Calculated properties

compound	symmetry	system	functional	remark	surface energy σ [J/m²]
ordered CdSe0.6Te0.4(010) slab	R3m	film 6.6 angstroms in thickness	PET-MAD-S 1.6 (machine-learned potential)	-	0.34
Sn2Ga2In3(110) slab	C2/m	film 9.1 angstroms in thickness	LDA (VWN)	doubtful: it includes the strain energy of another functional's geometry	0.51
Cu2Ir3(0001) slab	R-3m	film 10.7 angstroms in thickness	BEEF-vdW	doubtful: it includes the strain energy of another functional's geometry	2.18
VAu8	I4/mmm	(110) surface, 12.3 Å film	r²SCAN	not the ground state	0.92
Ir3Cr(111) slab	Pm-3m	film 6.5 angstroms in thickness	GGA-PBEsol	doubtful	2.84
Ga2In3P4Sb(010) slab	Cm	film 8.2 angstroms in thickness	r²SCAN	-	0.67
CrTl2NaCl6(10-10) slab	P-3m1	film 11.9 angstroms in thickness	GGA-PBEsol	-	0.08
Nb2TaHfC4(11-20) slab	R3m	film 7.9 angstroms in thickness	TM	doubtful: it includes the strain energy of another functional's geometry	3.66